DFT results

TiNb4Mo5 intermetallic (space group P4/mmm, #123) was studied in GAM (remark: doubtful), where its electronic DOS in a window of about ±0.2 eV centered on the Fermi energy equals 0.967 states/eV per atom. Within LDA, Ba2Ag2Pd2Sb3 (barium silver palladium antimonide) (space group I-4m2, #119) is found to have an electronic DOS in a window of about ±0.2 eV centered on the Fermi energy of 0.219 states/eV per atom.